According to B2GP-PLYP-D3(BJ)//ωB97X-D3(BJ), gaseous Rh(NH3) (name: amminerhodium) has an electronic energy of the quartet relative to the doublet of 0.45 eV.
At the r²SCAN-D4//ωB97X-D3(BJ) level, gaseous Mo(CO)2(PF3)⁺ (doublet, cation of: dicarbonyl(trifluorophosphine)molybdenum) shows an electronic energy of the quartet relative to the doublet of 0.45 eV.
At the ωB97M-V//ωB97X-D3(BJ) level, gaseous RhCl4 (name: rhodium tetrachloride) shows an electronic energy of the quartet relative to the doublet of 0.37 eV.
According to PBE0-D3(BJ)//ωB97X-D3(BJ), gaseous FeI2(CO)3⁺ (doublet, rearranged, cation of: tricarbonyldiiodoiron) (remark: the quartet is spin-contaminated, so the true gap may differ much; a ground state's spin is unsure; lacks the spin-orbit correction) has an electronic energy of the quartet relative to the doublet of 0.10 eV.
According to ωB97M-V//ωB97X-D3(BJ), gaseous IrHCl (name: chlorohydridoiridium) has an electronic energy of the quartet relative to the doublet of 0.24 eV.
At the r²SCAN-D4//ωB97X-D3(BJ) level, gaseous IrCl2(OH)⁻ (doublet, anion of: dichloro(hydroxo)iridium) shows an electronic energy of the quartet relative to the doublet of 0.31 eV.
At the PBE0-D3(BJ)//ωB97X-D3(BJ) level, gaseous Mo(CO)3⁺ (doublet, cation of: tricarbonylmolybdenum) shows an electronic energy of the quartet relative to the doublet of 0.30 eV.
According to ωB97M-V//ωB97X-D3(BJ), gaseous ZrHF⁻ (doublet, anion of: fluorohydridozirconium) has an electronic energy of the quartet relative to the doublet of 0.30 eV.